| compound | symmetry | case | method | isotropic ¹⁴N hyperfine coupling a [MHz] | axial ¹⁴N hyperfine coupling b (A∥ = a + 2b) [MHz] | quadrupole coupling eQVzz/h of ¹⁴N [MHz] | field-gradient asymmetry η | net spin on the atom (in its Voronoi cell) [electrons] | net s spin on the atom (in its PAW sphere) [electrons] |
|---|---|---|---|---|---|---|---|---|---|
| c-BN | - | Cr_{B} center, charge 0, spin 3/2, about C2v symmetry, nucleus: N with 3 B at 1.53 Å and 1 Cr at 1.82 Å, 1.82 Å from the atom with the most spin, mean of 2 alike | HSE | -3.78 | -0.71 | -1.12 | 0.23 | 0.004 | -0.004 |
| wurtzite AlN | P63mc | Si on Al's site next to Zn on Al's site, charge +1, spin 1/2, about C1 symmetry, nucleus: N with 3 Al at 1.90 to 1.91 Å and 1 Zn at 2.22 Å, with the most spin | HSE | 17.8 | 29.5 | 5.37 | 0.02 | 0.617 | 0.014 |